Compound	System	Method	Remark	Result
amorphous InGaZnO4	reaction Zn-O + HF → Zn-F + H-O of one molecule with one Zn-O bond, at one 2 Å bond picked for a low transition state, with the attacked Zn bonded to 4 O, and the leaving O to 1 Ga, 2 Zn and 1 In at angles of 111°, 120° and 122° to the bond	r2SCAN on r2SCAN+rVV10 geometries	the same calculation in r2SCAN+rVV10 missed its lab check on reaction energies; a learned potential made the glass; other bonds change too; the search is unsure in glasses with a metal; the molecule falls apart with no barrier	energy change on reaction, starting from the free gas and the gas-free glass (negative when favoured) -0.31 eV
otherwise H-covered 4H-SiC(0001) with bilayer steps	reaction SiHCl(g) → SiHCl* (addition to dangling bonds; the Si atom bridges the two sites) at an atom of a step's edge and a top atom bonded to it (bare C and bare Si), 2.62 nm² cell	rev-vdW-DF2//r2SCAN+rVV10	not checked against measurements	ΔE_rxn from the separated reactants to the product -2.80 eV
the gas-phase dissociation SeH(NHMe)⁻ (in loosely held pieces) → Se(NHMe) + H⁻	-	ωB97M-V//ωB97X-D3(BJ)	not checked against measurements	D(0 K) 2.34 eV
amorphous SiO₂ with a methylated surface, used as a model of SiOCH, having 2.8 Si-CH₃ and 1.4 OH per square nanometer	reaction hexyne → C6H10(CH3)* (in which the surface's Si-C bond parts, with what it took from the surface in brackets; hexyne = 3-hexyne), 1.45 nm² of surface per supercell	rev-vdW-DF2//r2SCAN+rVV10	not checked against measurements; one patch of a glass that a learned potential made; the slab may have a lower form	reaction energy from the separated reactants to the adsorbed products -0.39 eV
hydroxylated m-HfO₂(1̄11) with terminal and bridging OH coverages of 2.3 and 2.3 nm⁻²	F atom (in F5W; bonded to W; F-W 1.84 Å) of the adsorbed product of the step O-H* + WF6 → O-WF5* + HF, θ = 0.76 nm⁻²	r2SCAN ΔSCF on r2SCAN+rVV10 geometries	not checked against measurements; the product may have lower forms	F 1s core-level shift with respect to W-bound F in gaseous WF₆ -3.16 eV; initial-state contribution to the F 1s core-level shift relative to F bonded to W in gas-phase WF₆ -1.92 eV; final-state contribution to the F 1s core-level shift relative to F bonded to W in gas-phase WF₆ -1.24 eV
pristine (101) facet of anatase TiO₂	O atom (in MoO2; bonded to Mo) of the adsorbed product of the step MoO2Cl* → MoO2* + Cl* (earlier: MoO2Cl2 dissociates at its bond to Cl), θ = 0.86 nm⁻²	r2SCAN on r2SCAN+rVV10 geometries	the product may have lower forms	Q_Bader of O (ground state) -0.76 e; final-state Bader charge of O, including the core-hole charge -0.48 e; extra electrons in the adsorbate's Bader volumes with the core hole relative to the ground state (overestimate of charge transfer) 0.50
fluorinated wurtzite ZnO(10-10), with 11.9 F per nm²	ligand transfer F* + HCOOH → HCOO* + HF, which hands HCOO to a top Zn atom (originally bonded to 4 F and 1 O), 1.34 nm² cell	transition-state theory on rev-vdW-DF2//r2SCAN+rVV10	r2SCAN+rVV10 missed its lab check on barriers; a lower path may exist; the products lie above the transition state; the surface is metastable, as it has a lower form	base-10 logarithm of the forward rate per unoccupied site in s⁻¹, from the gas at 1 Torr, 250 °C 4.1; base-10 logarithm of the forward rate per unoccupied site in s⁻¹, from the gas at 1 Torr, 350 °C 3.5; log10 of the rate coefficient in s⁻¹ for crossing the activation barrier from the adsorbed state, 150 °C 6.8; log10 of the rate coefficient in s⁻¹ for crossing the activation barrier from the adsorbed state, 250 °C 7.9; log10 of the rate coefficient in s⁻¹ for crossing the activation barrier from the adsorbed state, 350 °C 8.6
TiN(111), with a full layer of O in the places of the next N	surface Ti atom (bonded to 3 O and 3 N; 0.9 Å below the surface's top heavy atom; one of 12 alike)	r2SCAN ΔSCF on r2SCAN+rVV10 geometries	its lab check passed, but had no case like this; an idealized termination; its calibration, in a metal, may not carry over	Ti 2p3/2 core-level binding energy relative to E_F (calibrated against one experimental peak) 455.39 eV
gaseous ScCp2(NEtMe)	-	PBE0-D3(BJ)	-	shortest centre–ligand Sc–C bond length 2.474 Å; maximum Sc-C distance between the central atom and its ligands 2.507 Å; coordination bond length Sc-N, central atom to ligand 2.041 Å; q_IAO of the central Sc 1.30 e; Bader charge of the central Sc atom 1.86 e
antipolar orthorhombic (Pbca) HfO₂ doped with 3.12 cat.% Sr, charge-compensated by oxygen vacancies on 1.56% of the O sites	coherent with the (001) plane of the polar phase at 0% biaxial strain, in its own most stable orientation, one SQS supercell (Hf₃₁SrO₆₃)	r2SCAN+rVV10	-	volume/cation 33.35 Å³; (σ_xx + σ_yy)/2 with z along the plane normal, tensile positive 1.4 GPa
gas-phase dissociative electron attachment e⁻ + SiMe3(iPr) → SiMe2(iPr) + CH3⁻	-	CCSD(T)//ωB97X-D3(BJ)	not checked against measurements	0 K thermochemical threshold energy 3.88 eV
the reaction cyclo[C(C(CH2)(CH3))CHCHC(CH3)(O)CHCH]* + O* → cyclo[C(C(CH)(CH3))CHCHC(CH3)(O)CHCH]* + OH* on Ru(10-11)	-	optB88-vdW//rev-vdW-DF2	the same calculation in rev-vdW-DF2 missed its lab check	E_a relative to separately adsorbed reactants 1.62 eV
loss of one N atom from adsorbed NCCN to the Ir(111) surface, leaving CCN* and N*	-	RPBE//rev-vdW-DF2	not checked against measurements	reaction energy relative to isolated adsorbed species, without coadsorbate interactions -1.07 eV
Si(GeH₃)₂(OH)-GeH₃ + H₂O₂ reaction in water (Si–Ge bond oxidation, cluster model of SiGe)	multistep oxidation in 1 M etchant with 3 extra explicit solvent waters	r2SCAN-D4/SMD//B3LYP-D4	this method missed its lab check; the change with temperature is unreliable; ωB97M-V's barriers for Ge and SiGe are far above those from measured etch rates	common logarithm of the transition-state theory (TST) rate per bond per second in 1 molar etchant at 80 °C 1.8
SiO₂/Si₀.₇₅Ge₀.₂₅(110) strained to Si	Ge atom (bonded to 2 Si at 2.38 to 2.39 Å and 2 Ge at 2.43 to 2.44 Å; 8.7 Å into the Si0.75Ge0.25 from the interface) in a stack	HSE06 hybrid DFT	one small model of the interface	q_IAO(Ge) in the ground state -0.04 e
wurtzite gallium mononitride	Zn-for-Ga substitution (Zn_Ga), M_tot = 1 μ_B at q = 0, M_tot = 0 μ_B at q = -1	HISS	from an extrapolated curve; such barriers missed their lab check, and real ones can be far lower	activation barrier for capture of an electron at charge 0, Marcus model 2.22 eV; classical activation energy for hole capture at charge -1, from the CC diagram 0.00 eV; E_b (Marcus), hole capture, q = -1 0.01 eV
gaseous GeCpMe3	name: (cyclopentadienyl)trimethylgermane	PBE0-D3(BJ)//ωB97X-D3(BJ)	not checked against measurements; the ion is at best metastable	AEA to a weakly bound anionic complex of fragments -0.46 eV; VDE of the anionic complex of weakly interacting fragments 1.72 eV
gas-phase ligand exchange WH2Cp2 + AlCl3 → WH2CpCl + AlCpCl2	-	ωB97X-D3(BJ)	-	entropy of reaction at 298 K and 1 bar 47.7 J/(mol K); change in zero-point energy on reaction -4.3 kJ/mol
amorphous InGaZnO_x (In/Ga/Zn molar ratio 1/1/2)	O atom (bonded to 2 In and 2 Zn; 3.92 Å from the defect) at an O vacancy (charge +2; the missing O was bonded to 3 In and 1 Zn; nearest metals In at 2.1 Å, In at 2.2 Å, Zn at 2.4 Å, In at 2.8 Å and Zn at 3.5 Å)	LAK on r2SCAN geometries	such values missed their lab check; a learned potential made the glass; includes a lasting rearrangement of the glass; the sign means little, as η is near 1	C_Q(¹⁷O) -2.40 MHz
HfO₂ in the antipolar Pbca structure with a cation-site Ce doping level of 3.12%	stress-free, Hf₃₁CeO₆₄ SQS supercell, one configuration	DFT (PBEsol)	-	shortest edge length of the pseudo-cubic unit cell 5.006 Å; middle pseudocubic lattice parameter 5.059 Å; longest edge of the pseudocubic cell 5.227 Å
amorphous SiOCN (hydrogen content 11 at.%, cell composition Si₄₀O₄₀N₁₈C₁₀H₁₄)	one Kr atom, at the diffusion bottleneck of one supercell, ring containing 8 Si, 1 C, 2 N and 5 O, centred 2.12 Å from the nearest atom of the undistorted network, closest approach Kr···H 2.40 Å	r2SCAN+rVV10	the glass is a bond-switching model	jump length across the barrier 4.9 Å; maximum net host-atom displacement Δr_max for the jump 0.1 Å; hopping barrier for that one jump from its shallower minimum, using coarser settings 0.95 eV; single-hop migration barrier from the deeper site (coarser settings) 1.00 eV
gas-phase reaction NH2CH2CH2NH2 → CH2CHNH2 + NH3	-	transition-state theory on PBE0-D3(BJ) with Lindemann falloff	the same calculation in ωB97M-V missed its lab check on main-group rates	common logarithm of the gas-phase rate coefficient in s⁻¹ at 300 °C, N₂ pressure 100 Pa -13.1
Al on Zr's site in amorphous Zr61Ni39	mean over sites	RPBE on r2SCAN geometries	not checked against measurements; a learned potential made the glass; only 2 sites gave a value; sites were chosen for an easy hop of the host's atom	migration barrier into a neighboring Zr vacancy 1.09 eV
amorphous In-Zn-O with In:Zn = 1:3	Zn atom (bonded to 4 O; 3.27 Å from the defect) at interstitial H (charge -1; as a hydroxyl; nearest metals In at 2.3 Å, Zn at 2.4 Å, Zn at 2.6 Å, In at 2.7 Å and Zn at 2.7 Å)	HSE06 on r2SCAN geometries	such values missed their lab check; a learned potential made the glass; it may ionize in a larger cell; metals trap two of the electrons, and in HSE06 such forms are almost never as stable as charge +1	⁶⁷Zn quadrupolar coupling constant C_Q -15.1 MHz